Within PBE0-D3(BJ), gaseous WI2 is found to have an energy of the broken-symmetry triplet relative to the quintet of 71.8 kJ/mol. Within ωB97M(2)//PBE0-D3(BJ), gaseous VCl is found to have an energy of the broken-symmetry triplet relative to the quintet of 56.6 kJ/mol. gaseous NbI was studied in ωB97M-V//PBE0-D3(BJ), where its energy of the broken-symmetry triplet relative to the quintet equals 57.8 kJ/mol.